cubic Ti4P3 (I-43d) by LDA → DOS within ~0.4 eV of EF 0.712 states/eV per atom
tetragonal IrPdNi4Ge4Si2 (I4mm) by r2SCAN+rVV10 → V/N 14 Å³ per atom
monoclinic SrCa3Zn (Cm) by AM05 (remark: doubtful: it includes the strain energy of another functional's geometry) → E_form 0.0 eV/atom
HfGe (Fm-3m), neutral O interstitial, 32-atom cell, Ge-rich by MACE-MPA-0 (machine-learned potential) → formation enthalpy -2.3 eV
monoclinic ordered FeSi1.25Ge0.75 (C2) by r2SCAN → average distance d_avg from Ge to the 3 nearest atoms 2.287 Å, average distance d_avg from Si to the 3 nearest atoms 2.242 Å
tetragonal NaMgAsO4 (I-4), Mo replacing As (MoAs), 1-in-5 replacement by Hartree-Fock → M_tot per cell 1 Bohr magnetons
tetragonal SrCuGe (P4/nmm), Ni replacing Cu (NiCu), 1-in-8 replacement by HSE06 (remark: doubtful: it includes the strain energy of another functional's geometry) → substitution energy -0.1 eV
Sb2SSeTe, neutral vacancy on the Se sublattice (VSe) in a sheet, supercell size: 20 atoms by HSE06 → ionization potential (IP) 5.0 eV